First-principles data

Crystal  Symmetry  System  Functional  Remark  On-site force constant of Sr (softest direction) [eV/Å²]  On-site force constant of Sr (intermediate direction) [eV/Å²]  On-site force constant of Sr (stiffest direction) [eV/Å²]
diamond cubic Si  Fd-3m  Sr on Si's site, charge +1, 1 unpaired electron, Sr relaxed off the site  r2SCAN  rough, as its spin state depends on the k-points; rough, as an atom is too loosely held to be harmonic  2.4  5.0  8.5